| crystal | symmetry | case | method | result |
|---|---|---|---|---|
| V2SiSe2 | P-3m1 | spin-restricted | DFT-r2SCAN | mass density 5.17 g/cm3; cohesive energy of the solid 4.26 eV per atom; electronic density of states at the Fermi level N(EF) 0.778 per eV per atom |
| CrHf2N4 | Pnma | neutral missing N atom, N-rich chemical potentials | DFT-r2SCAN | E_form 0.19 eV |